First-principles data

a vacuum-separated Hf0.5Zr0.5O2 (001) slab containing 6 cation planes and constructed from the non-centrosymmetric orthorhombic structure (space group Pca2_1) (polar axis c, Hf and Zr in alternate planes, with 2 H2O taken up on each face per 26 Å² cell, faces named by its polarization as cut) was studied in HSE06 on r²SCAN+rVV10 geometries (remark: not checked against measurements; the film left that phase as it relaxed, and what it became depends on the search; sensitive to the arrangement of H), where its vacuum level difference between the polar faces (positive minus negative) equals -0.44 eV. a vacuum-separated HfO2 (111) slab containing 6 cation planes and constructed from the non-centrosymmetric orthorhombic structure (space group Pca2_1) (polar axis c, with 1 × (OH⁻ added on the positive face and H⁺ added on the negative face) per 45 Å² cell) was studied in LDA on r²SCAN+rVV10 geometries (remark: not checked against measurements; sensitive to the arrangement of H), where its vacuum level difference between the polar faces (positive minus negative) equals 0.50 eV.